{"formula": "isolated W atom on suspended single-layer h-BN containing a V_B, strained 6% biaxially in tension", "case": "at the transition state for passing through", "xc": "r2SCAN+rVV10", "atom-to-midplane distance of the sheet [Å]": 0.00, "Bader effective charge of W, positive for electron loss [e]": 1.53, "μ_W (Hirshfeld) [μ_B]": 0.70, "total spin moment M_tot [μ_B]": 1, "minimum W–N distance [Å]": 1.90, "deformation energy of the sheet [eV]": 0.55}
{"formula": "gas-phase ion-pair formation e⁻ + ZnCl(OtBu) → Zn(OtBu)⁺ + Cl⁻ + e⁻", "xc": "ωB97M-V//ωB97X-D3(BJ)", "remark": "not checked against measurements", "0 K thermochemical limit for the reaction [eV]": 8.95}
{"formula": "gaseous WCl5(OEt)", "case": "name: pentachloro(ethoxo)tungsten", "xc": "ωB97M-V without VV10//ωB97X-D3(BJ)", "remark": "not checked against measurements", "orientationally averaged static electronic polarizability [Å^3]": 23.7}
{"formula": "adatom of zirconium on the L12 Zr3Al(100) surface terminated by both aluminum and zirconium", "case": "top atoms shifted to the lowest form found in the cut's own cell", "xc": "r2SCAN", "remark": "not checked against measurements; its lowest form is Zr on Al's site plus Al adatom; may include the magnetism of the slab's underside; uses lower magnetic states in which it wasn't relaxed", "harmonic TST rate prefactor ν0 [THz]": 7.5, "saddle-point unstable-mode frequency (absolute value) [THz]": 1.9}
{"formula": "P on the W site at the coincidence interface between tetragonal WSi2(110) and Ti-terminated TiN(111)", "case": "substituting on the most open W site, one solute atom per 0.71 nm², matched at 4:9 surface cells, rotated by 0.2°, TiN strained by 1.2% and 0.4%", "xc": "r2SCAN", "remark": "not checked against measurements; an idealized interface, with no sites tried inside the TiN", "bulk-to-segregation-site energy difference for the solute, substitutional in bulk WSi2 as reference (negative = exothermic segregation) [eV]": -3.90}
{"formula": "wurtzite-structure GaN containing 8.33 at.% magnesium and 4.17 at.% niobium relative to total cations", "case": "stress-free, one quasi-random Ga42Mg4Nb2N48 cell", "xc": "HSE06", "remark": "not checked against measurements", "lattice parameter a [Å]": 3.211, "c lattice parameter [Å]": 5.194}
{"formula": "Si(001)-(2×1):H surface (termination intact outside the sites involved)", "case": "band of the twist of SiH2 bonded to Cl and Ge (one mode per cell) at the reacting site after the step SiH2Cl2(g) → SiH2Cl* + Cl* (at the two atoms of one dimer (bare Si and bare Ge)), 2.4 nm² cell", "xc": "r2SCAN+rVV10", "remark": "not checked against measurements; this method's intensities are noisy on Si and Ge, and weak ones by twofold or more; the product may have lower forms", "IR intensity per cell with the field normal to the surface [km/mol]": 0.0}
{"formula": "rutile SnO2", "case": "C_{O}, charge +2, atom: Sn with 5 O at 2.00 to 2.08 Å, 2.2 Å from the defect", "xc": "r2SCAN ΔSCF", "remark": "such values missed their lab check, which had only other elements", "Sn 3d core-electron binding energy shift (ΔCEBE) relative to the pristine lattice [eV]": 0.78, "initial-state Sn 3d binding-energy shift with respect to the pristine crystal [eV]": 1.05, "final-state contribution to the Sn 3d core-level shift relative to the perfect crystal [eV]": -0.27}